Simulation summary

[r2SCAN+rVV10] a free-standing (-111) film of 5 cation layers cut from monoclinic (P21/c) HfO2, bare (remark: not checked against measurements): spacing between cation layers 1 and 2 (counted from the surface, mean of both faces) = 3.150 Å, spacing between cation layers 2 and 3 (counted from the surface, mean of both faces) = 3.140 Å